* a-InGaZnO (In:Ga:Zn = 2:1:1), O atom (bonded to 2 In and 1 Ga; 2.50 Å from the defect) at an O vacancy holding one H (charge +1; as H on metal; the missing O was bonded to 1 In and 2 Ga; nearest metals Ga at 1.8 Å, In at 2.0 Å, Ga at 2.7 Å, Zn at 3.2 Å and In at 3.3 Å): r²SCAN (remark: such values missed their lab check; a learned potential made the glass; the sign means little, as η is near 1) oxygen-17 quadrupolar coupling C_Q -4.89 MHz, quadrupolar asymmetry parameter η_Q 1
* CH₃C(C)CHC(C)CH₂/Ru(0001): rev-vdW-DF2 net Bader charge of the adsorbate -1.09 e, ΔΦ_ads at an area of 1.02 nm² per adsorbate -0.85 eV, highest harmonic vibrational frequency of the adsorbate 3042 cm-1
* MoSi₂ (No. 139), vacancy-mediated Li diffusion, substitutional on the Si site, paired with V_Si: optB86b-vdW on r2SCAN geometries (remark: not checked against measurements; may not be converged with the cell's size) E_b(solute–vacancy), with E_b > 0 for attraction -0.59 eV
* orthorhombic Hf0.5Zr0.5O2 between TiN(111) electrodes, mean line of the regular O atoms 3 to 5.5 Å from the metal in the orthorhombic Hf0.5Zr0.5O2 in a stack: LAK ΔSCF on r2SCAN geometries (remark: one small model of the interface; the oxide's binding energies are probably too high) O 1s XPS peak position in binding energy (E_F = 0, calibrated to one measured peak) 531.51 eV
* an O vacancy in amorphous In-Ga-Zn oxide (In:Ga:Zn = 4:2:3), mean over samples: HSE06 + transition-state theory with r2SCAN prefactors (remark: a learned potential made the glass; not checked against measurements) Arrhenius activation energy of the defect diffusivity (q = +2, 100–400 °C) 1.40 eV
* V₂N (No. 162), Va_V⁰, reference state for the removed atom: pure V: PBEsol on rescaled r2SCAN geometries (remark: not checked against measurements) energy of formation 2.99 eV
* H/Ge(110), reaction BH3(g) + H* → BH2* + H2(g) (exchange with a surface group; the two bonds swap partners) at a surface Ge atom, A = 1.36 nm² per surface cell: RPBE//r2SCAN+rVV10 (remark: not checked against measurements) E(separated products) − E(separated reactants) -0.08 eV
* HfO₂(1̄11) (monoclinic, hydroxylated, terminal OH 2.3/nm², bridging OH 2.3/nm²), gain peak (mostly the bend of OH bonded to two Hf and Mo; the lower in wavenumber of 2 such) in the infrared difference spectrum (after less before, reacting groups only, field normal to the surface, 20 cm-1 line width) of the step Mo(CO)6 → Mo(CO)5* + CO, in-plane cell area of 1.3 nm²: r2SCAN+rVV10 (remark: such values missed their lab check in r2SCAN+rVV10; the product may have lower forms) band position (harmonic approximation) 1129 cm-1
* loss of hydrogen to the surface, cyclo[C(CH₂CH₃)CH₂CH₂CH₂CH]* → cyclo[C(CH₂CH₃)CH₂CH₂CHCH]* + H*, on Ru/Si-terminated CsCl-type RuSi(110): harmonic transition-state theory on r2SCAN+rVV10//rev-vdW-DF2 (remark: the same calculation in rev-vdW-DF2 missed its lab check on barriers) log₁₀ of the forward rate constant k_f (s⁻¹) at 200 °C 4.5, log₁₀ of the forward rate constant k_f (s⁻¹) at 300 °C 5.9, log₁₀ of the forward rate constant k_f (s⁻¹) at 400 °C 7.0, log10 of the reverse reaction rate per site in s⁻¹ at unit coverages and 300 °C 7.5, log10 of the reactive sticking probability at 300 °C -3.5
* AlF3 adsorbed on Al/Ni-terminated NiAl(110): detailed balance with unit sticking on r2SCAN+rVV10//rev-vdW-DF2 (remark: the same calculation in rev-vdW-DF2 missed its lab check on binding energies) log10 of the rate constant for desorption in s⁻¹ at 200 °C -5.9, log10 of the rate constant for desorption in s⁻¹ at 300 °C -2.0, log10 of the rate constant for desorption in s⁻¹ at 400 °C 0.8
* diamond cubic Si, N_Si-Al_Si complex, q = -1, S = 1/2, approximate Cs symmetry: DD-PBE0 on HSE06 geometries total spin population on the Al atoms 0.01 electrons, total spin population on the N atoms 0.08 electrons, total spin population on the Si atoms 0.91 electrons
* N₂⁺ + Ni + 2e⁻ fragmentation channel of gas-phase Ni(N₂) under electron ionization: r2SCAN-D4//ωB97X-D3(BJ) (remark: not checked against measurements; an electronic state is unsure) 0 K thermochemical threshold energy 16.45 eV
* α-cristobalite SiO₂(101) with a single-silanol surface concentration of 4.9 × 10¹⁴ cm⁻², reaction O-H* + AlHMe2 → O-AlMe2* + H2 (first ligand exchange), in-plane supercell area of 1.63 nm²: r2SCAN+rVV10 (remark: this method missed its lab check on barriers) intrinsic activation energy (adsorbed state to transition state) 0.60 eV, TS energy relative to isolated reactants -0.76 eV, ΔE‡_rev (adsorbed products → TS) 1.49 eV
* bare Mo(110) surface versus an amorphous Si₃N₄ surface with 4.3 NH₂ per nm² and 4.3 NH per nm², initial uptake of Mo(CO)6 after the inhibitor C6H6 (100 Pa; a full layer wherever it stays), precursor supplied at 10 Pa: transition-state theory on optB88-vdW//r2SCAN+rVV10 (no better than guessing on published processes) (remark: r2SCAN+rVV10 missed its lab check on sticking probabilities; first steps on ideal surfaces, not a film's selectivity; one patch of a glass that a learned potential made; the slab has a lower form; this approach missed its lab check on selectivity; uptake on Mo(110) is rough) decadic logarithm of the uptake rate ratio r(Mo(110))/r(Si₃N₄) at 150 °C 3.6, decadic logarithm of the uptake rate ratio r(Mo(110))/r(Si₃N₄) at 250 °C 2.6, decadic logarithm of the uptake rate ratio r(Mo(110))/r(Si₃N₄) at 350 °C 2.0
* Cu (Fm-3m), C-C pair (interstitial C), 108-site supercell, 2.83 Å apart, sharing 2 host neighbours, each C beside 6 Cu: PBEsol on rescaled r2SCAN geometries (remark: not checked against measurements) binding energy (positive for attraction) -0.343 eV
* prereaction complex for gas-phase formation of Ta(HCOO)Cl₄ and HCl from TaCl₅ and HCOOH by protonolysis, singlet state: PBE0-D3(BJ)//ωB97X-D3(BJ) (remark: not checked against measurements) H_rel (298 K, separated reactants as zero) -82.1 kJ/mol